Simulation summary

ordered Mg0.4Zn0.2Cd0.4S0.4Te0.6 [Cm, #8] / HSE (remark: doubtful: it includes the strain energy of another functional's geometry) / alloy formation enthalpy from the Imm2 parent compounds Mg2Cd3S2Te3 and Mg2Zn3S2Te3: 6.609 meV atom⁻¹